a Si dangling bond (backed by three N) with P in place of the Si near the interface of SiO2 on Si3N4 (model 2) (within non-crystalline Si3N4, 2.3 Å from interface no. 1) was studied in TASK (remark: one site in one model; one charge is only metastable; the glass itself may hold the carrier; the same calculation in HSE06 missed its lab check), where its transition level above valence band of amorphous Si3N4 (+1/0) equals -0.29 eV. near-interface oxygen vacancy in a-La2O3/a-SiO2 (5.9 Å into the amorphous SiO2 from interface 1, total charge +1, reaction: Si-H-Si → Si-Si + H on a nearby anion) was studied in r2SCAN + harmonic transition-state theory (remark: one path at one site in one model; only H's modes are counted; no tunnelling; not checked against measurements), where its kinetic isotope effect on the forward rate, hydrogen over deuterium (at 125 °C) equals 1.8 and its kinetic isotope effect on the forward rate, hydrogen over deuterium (at 400 °C) equals 1.5. An O atom (bonded to 3 Ga; 3.31 Å from the defect) at an O vacancy holding two H (charge +2; as one H on metal and a hydroxyl; the missing O was bonded to 2 In and 1 Ga; nearest metals Ga at 1.9 Å, In at 2.3 Å, In at 2.4 Å, In at 3.4 Å and Ga at 3.5 Å) in indium gallium oxide (amorphous, 1 In per 2 Ga) was studied in LAK on r2SCAN geometries (remark: such values missed their lab check; a learned potential made the glass; includes a lasting rearrangement of the glass), where its quadrupole coupling C_Q of ¹⁷O equals 6.17 MHz. A loss peak (mostly the O-H stretch of OH bonded to Ga) in the infrared difference spectrum (after less before, reacting groups only, field normal to the surface, 20 cm-1 line width) of the step O-H* + TiCl4 → O-TiCl3* + HCl on amorphous InGaZnO4 with 6.9 OH per nm² (1.2 nm² cell) was studied in r2SCAN+rVV10 (remark: not checked against measurements; one small patch, and a learned potential made the glass; the product may have lower forms), where its infrared intensity lost (per cell, as that of one line of the same height) equals 7.9 km/mol. Within r2SCAN+rVV10, a loss peak (mostly the symmetric C-H stretch of CH3 bonded to Si) in the infrared difference spectrum (after less before, reacting groups only, field normal to the surface, 20 cm-1 line width) of the step SiMe3* → SiMe2* + Me* (earlier: SiMe3(NMe2) dissociates at its bond to NMe2) on bare Al(111) (1.1 nm² cell) (remark: not checked against measurements; the product may have lower forms) is found to have an infrared intensity lost (per cell, as that of one line of the same height) of 10 km/mol. A substitutional Ta impurity at the Si site (Ta_Si) in zinc-blende Si0.5Ge0.5 (F-43m) (an ordered alloy, charge 0, spin 1/2, about D2d symmetry, nucleus: Si with 4 Ge at 2.39 to 2.41 Å, 3.97 Å from the atom with the most spin, mean of 8 alike) was studied in r2SCAN on HSE06 geometries (remark: the isotropic part lacks core polarization), where its isotropic ²⁹Si hyperfine coupling a equals -38.1 MHz and its axial ²⁹Si hyperfine coupling b (A∥ = a + 2b) equals -1.38 MHz. Within r2SCAN+rVV10 on rev-vdW-DF2 geometries, an ordered monolayer of the alkyne C20H38 (R-C≡CH → RCC* + ½ H2, R = octadecyl) on clean Pt(111) (4.28 molecules per square nanometre, with 2 in the computational cell) (remark: not checked against measurements; includes a rearrangement of the surface) is found to have a reaction energy per molecule (from the uncoated surface and the gas, negative if favourable) of -2.98 eV. the Au_Si point defect near the SiO2/Si(001) interface (at a depth of 3.6 Å in the Si from interface 1) was studied in HISS (remark: one site in one model), where its transition level above valence band of Si (+1/0) equals 0.16 eV and its transition level above valence band of Si (0/-1) equals 0.67 eV. Mo on C's site in Si2CN4 (Aea2) was studied in DD-RSH-CAM, where its zero phonon line (electron capture at charge +1) equals 4.23 eV, its relaxation energy (electron capture at charge +1) equals 1.84 eV, its mean phonon energy (electron capture at charge +1) equals 77 meV, its classical barrier to nonradiative capture (electron capture at charge +1) equals 0.78 eV, its emission peak if radiative (electron capture at charge +1) equals 2.39 eV and its emission width at 300 K (electron capture at charge +1) equals 0.93 eV. CH3CCH3 adsorbed on Al-terminated NiAl(100) was studied in optB88-vdW//rev-vdW-DF2 (remark: the same calculation in rev-vdW-DF2 missed its lab check), where its formation energy (against CH4(g) and H2(g)) equals 1.47 eV. O at a vacancy trap on the Mo sublattice of molybdenum hemicarbide (Pbcn) (O adjacent to 5 Mo and 2 C) was studied in DFT-r2SCAN (remark: not checked against measurements; the lowest interstitial has a host atom off its site, which may take a high barrier to reach; in the undisturbed crystal it would dissolve less, bind to vacancies more strongly and perhaps move faster; a lower form may have been missed), where its binding energy of interstitial O to the vacancy (positive if they attract, without zero-point energy) equals 1.16 eV and its binding energy of interstitial O to the vacancy (positive if they attract, with zero-point energy) equals 1.19 eV. the cleavage of the Si–Ge bond by aqueous OH⁻ in the SiH2(GeH3)-GeH3 cluster model of SiGe (associative attack at 1 molar etchant, with 6 more water molecules included explicitly) was studied in r2SCAN-D4/SMD//B3LYP-D4 (remark: this method missed its lab check; the change with temperature is unreliable; ωB97M-V's barriers for Ge and SiGe are far above those from measured etch rates), where its log10 of the Eyring rate per bond in s⁻¹ (80 °C, 1 mol/L of etchant) equals 3.4. AlP (F-43m) with Si on 1.56% of the P sites (3.8×10²⁰ cm⁻³) (periodic array of neutral dopants, at the undoped r2SCAN lattice, site symmetry -43m, no spin-orbit coupling) was studied in DFT-r2SCAN (remark: not checked against measurements; another form is close in energy, and other methods may prefer it; its carriers are neither clearly free nor bound), where its shift of the conduction band edge on doping (aligned at the host's cores) equals 0.015 eV, its spectral weight kept by the conduction band edge equals 100 %, its share of the conduction band edge on Si equals 0.5 % and its spin splitting of the conduction band edge (minority minus majority) equals 0.004 eV. an extra Be atom in amorphous Cu50Ta50 (relaxed from the largest voids, mean over sites) was studied in RPBE on r2SCAN geometries (remark: not checked against measurements; a learned potential made the glass), where its solution energy (against bulk Be) equals -0.11 eV and its solution energy at the easiest hop's saddle (against bulk Be) equals 0.54 eV. Within r2SCAN-D4//ωB97X-D3(BJ), the gas-phase dissociative electron attachment e⁻ + Ni(OH)(iPr-amd) → Ni(OH)⁻ + iPr-amd (iPr-amd: N,N'-diisopropylacetamidinato) (remark: not checked against measurements; a ground state's spin is unsure) is found to have a thermochemical threshold energy at 0 K of 2.71 eV. A substitutional Ca impurity at the Ti site (Ca_Ti) in anatase titanium(IV) oxide was studied in DD-RSH-CAM (remark: this charge state isn't settled), where its distance from the Ca atom to its nearest neighbour, O (charge +2) equals 2.12 Å and its displacement of the Ca atom from the lattice site (charge +2) equals 0.04 Å. Within DFT-r2SCAN, 4H-SiC (space group P6₃mc) in which Ti replaces 2.78% of the Si atoms (1.3×10²¹ cm⁻³) (neutral dopant in a periodic supercell, quasi-cubic site with 4 C neighbors, undoped r2SCAN lattice parameters, 3m site symmetry, without SOC) (remark: not checked against measurements; another form is close in energy, and other methods may prefer it) is found to have a shift of the valence band edge on doping (aligned at the host's cores) of -0.078 eV, a spectral weight kept by the valence band edge of 95 %, a share of the valence band edge on Ti of 1.3 %, a shift of the conduction band edge on doping (aligned at the host's cores) of -0.113 eV, a spectral weight kept by the conduction band edge of 74 % and a share of the conduction band edge on Ti of 35 %. Within PBEsol on rescaled r2SCAN geometries, the P interstitial (P_i) in Ni2Al3 (P-3m1) (another low-energy configuration, substitutional P on the Al sublattice with the ejected Al left off-lattice, P with 5 Ni and 4 Al neighbors and 0.19 Å from the closest Al site of the perfect crystal) (remark: not checked against measurements) is found to have a relative energy (above r2SCAN's most stable site, which has P next to 6 Ni and 4 Al, host Al displaced off the lattice sites; without zero-point energy) of 0.19 eV. AlI3* → AlI2* + I* on the Al-terminated Al3Ti(110) surface with 3.6 N(CH3)2/nm² preadsorbed (slab cell with a surface area of 1.4 nm²) was studied in harmonic transition-state theory on RPBE//rev-vdW-DF2 (remark: the barrier may be too high, as the path starts above the reactants' lowest state; the saddle has no imaginary mode on a rigid slab; the layer rearranges into a higher form than its reference, and a lower one may exist; may be too fast, as any rise to the separated fragments isn't counted), where its log10 of the reaction probability per collision from the gas (300 °C, if the layer doesn't block it) equals -21.1. An Al atom (in AlCl2; bonded to 2 Cl, and to 2 O of the surface) of the adsorbed product of the step O-H* + AlCl3 → O-AlCl2* + HCl on a-HfO2 (6.7 OH/nm²) (surface coverage 0.84 nm⁻²) was studied in HSE06 ΔSCF on r2SCAN+rVV10 geometries (remark: its lab check passed, but had no case like this; one small patch, and a learned potential made the glass; its calibration, in a metal, may not carry over; the product may have lower forms), where its core-level Al 2p3/2 binding energy (from the vacuum level of the adsorbate-free surface, calibrated to one measured line) equals 78.75 eV. Within r2SCAN on r2SCAN+rVV10 geometries, a C atom (bonded to H and 2 C, and to O of the surface) of intact adsorbed CpH on Ru(0001) surface with a 1/4 ML p(2×2) oxygen adlayer in hcp hollow sites (surface coverage 0.99 nm⁻²) (remark: a bond of the surface opens) is found to have a Bader charge of C (ground state) of 0.50 e, a Bader charge of C (with the core hole, counting its charge) of -0.55 e and an adsorbate's gain of Bader electrons with the core hole (which overstates the charge transfer) of 1.01. N migration by the interstitial mechanism in PtAl2 (Fm-3m) was studied in r2SCAN + harmonic transition-state theory (remark: not checked against measurements; the lowest interstitial has a host atom off its site, which may take a high barrier to reach; in the undisturbed crystal it would dissolve less, bind to vacancies much more strongly and perhaps move faster), where its log10 of the diffusivity in m²/s (100 °C) equals -25.7, its log10 of the diffusivity in m²/s (400 °C) equals -17.3, its log10 of the diffusivity in m²/s (800 °C) equals -13.4, its activation energy of diffusion (Arrhenius slope at 400 °C) equals 1.39 eV and its log10 of the diffusion prefactor D0 in m²/s (400 °C) equals -6.8. a perovskite cell of 8 CaTiO3 units with co-substitution of 4 Ca by La and 4 Ti by Sc (stress-free P1 structure, one SQS configuration, axes of the pseudocubic cell with a ≤ b ≤ c) was studied in r2SCAN+rVV10 (remark: not checked against measurements; the perovskite cell's tilts and polarity may come from its cation order; the cell is polar, so this may be a frozen ferroelectric's response; includes local shifts around the defects), where its ionic polarization from formal charges equals 4.9 μC/cm². Zr on Si's site next to interstitial O in α-quartz SiO2 (P3221) (net spin 2 μB at charge +2 and 1 μB at charge +1) was studied in DFT-r2SCAN (remark: it has rearranged away from the named sites; this method missed its lab check), where its transition level above valence band (+2/+1) equals 0.14 eV and its transition level below conduction band (+2/+1) equals 6.47 eV.